Calculated properties

Formula & Space group & Case & Theory & Result & measured \\
\hline
Li2CdSiSe4 & I-4, #82 & - & DFT (PBE) & elastic constant C33 46.23 GPa; elastic constant C44 21.09 GPa; hole mass (harmonic mean over directions) 1.055 m_e & - \\
HfVO4 & I-4m2 & - & DFT-LDA & volume 11.9 Å³ per atom & - \\
Au3Cu5Sb8 & P-3m1 & +2% biaxial strain in the (0001) plane & MACE-MPA-0 (machine-learned potential) & energy relative to the unstrained cell 6.230 meV/atom; mean in-plane stress, positive in tension 2.321 GPa & - \\
wurtzite GaN & P63mc & -0.5% uniaxial strain along [0001] & DFT (PBEsol) & lowest optical phonon at the zone centre (negative if imaginary) 136.2 cm⁻¹; mean electronic relative permittivity 5.838; long-wavelength refractive index (mean over directions) 2.416 & unstrained GaN (P63mc): electronic permittivity = 5.3; unstrained GaN (wurtzite, P63mc): refractive index = 2.3 (at 1550 nm) \\